{"formula": "the aqueous cleavage of the Si-O bond of Si(OH)F2-OSiH3 (a cluster model of SiO2) by acid hydrolysis with H3O⁺", "case": "6 further explicit waters, etchant at 1 mol/L, associative path", "xc": "PBE0-D3(BJ)/SMD//B3LYP-D4", "remark": "this method missed its lab check; in ωB97M-V/SMD it lies below a neighboring minimum, so is no barrier from that side; probably too high, as the hydronium must stay beside the bond", "G(TS4) − G(separated reactants) for Si-O cleavage at 25 °C [kJ mol⁻¹]": 57.9}